DFT results

| compound | system | theory | remark | result |
|---|---|---|---|---|
| a-SiO2 with an OH site density of 4.1 sites/nm² | GaCl3 adsorbed on a full inhibitor layer of (dimethylamino)trimethylsilane (bound by SiMe3(NMe2) + H* → SiC3H9* + C2H7N; 2.8 per nm²), less one molecule per cell,, in-plane cell area 1.45 nm² | transition-state theory on HSE06-D3(BJ)//r²SCAN+rVV10 | not checked against measurements; one patch of a glass that a learned potential made; the slab has a lower form; with estimated vibrations | Arrhenius activation energy of molecular desorption (250 °C) 1.14 eV; log10 of the rate constant of molecular desorption in s⁻¹ (150 °C) 4.3; log10 of the rate constant of molecular desorption in s⁻¹ (250 °C) 6.9; log10 of the rate constant of molecular desorption in s⁻¹ (350 °C) 8.7 |
| amorphous HfO2 surface with 6.7 F atoms per nm² | MoO2Cl2 adsorbed on a full inhibitor layer of butanethiol (bound by BuSH + F* → C4H9S* + HF; 4.2 per nm²), less one molecule per cell,, in-plane cell area 1.19 nm² | transition-state theory on rev-vdW-DF2//r²SCAN+rVV10 | not checked against measurements; one patch of a glass that a learned potential made; the slab has a lower form; with estimated vibrations | Arrhenius activation energy of molecular desorption (400 °C) 0.73 eV; log10 of the rate constant of molecular desorption in s⁻¹ (250 °C) 10.9; log10 of the rate constant of molecular desorption in s⁻¹ (400 °C) 12.5 |
| bare (100) face of TiN | tricarbonyl(trimethylenemethane)ruthenium adsorbed on a full inhibitor layer of acetone (bound by acetone → C3H5O* + ½ H2; 3.4 per nm²), less one molecule per cell,, in-plane cell area 1.78 nm² | transition-state theory on optB88-vdW//r²SCAN+rVV10 | not checked against measurements; with estimated vibrations | Arrhenius activation energy of molecular desorption (250 °C) 0.95 eV; log10 of the rate constant of molecular desorption in s⁻¹ (150 °C) 8.3; log10 of the rate constant of molecular desorption in s⁻¹ (250 °C) 10.5; log10 of the rate constant of molecular desorption in s⁻¹ (350 °C) 11.9 |
| bare Ru(0001) slab | Co(CO)3(NO) adsorbed, in-plane cell area 1.01 nm² | transition-state theory on r²SCAN+rVV10 | - | Arrhenius activation energy of molecular desorption (250 °C) 4.16 eV; log10 of the prefactor of molecular desorption in s⁻¹ (250 °C) 20.1; log10 of the rate constant of molecular desorption in s⁻¹ (150 °C) -29.6; log10 of the rate constant of molecular desorption in s⁻¹ (250 °C) -20.0; log10 of the rate constant of molecular desorption in s⁻¹ (350 °C) -13.6; log10 of the rate constant of molecular desorption in s⁻¹ (450 °C) -9.0 |
| O-precovered W(110) (θ = 0.5 ML, threefold hollows, 2×1 structure) | MoO2Cl2 adsorbed on a full inhibitor layer of (dimethylamino)trimethylsilane (bound by SiMe3(NMe2) → SiC3H9* + C2H6N*; 1.2 per nm²), in-plane cell area 1.70 nm² | transition-state theory on r²SCAN+rVV10 | not checked against measurements; with estimated vibrations | Arrhenius activation energy of molecular desorption (400 °C) 2.22 eV; log10 of the prefactor of molecular desorption in s⁻¹ (400 °C) 18.3; log10 of the rate constant of molecular desorption in s⁻¹ (250 °C) -3.2; log10 of the rate constant of molecular desorption in s⁻¹ (400 °C) 1.6; log10 of the rate constant of molecular desorption in s⁻¹ (550 °C) 4.6 |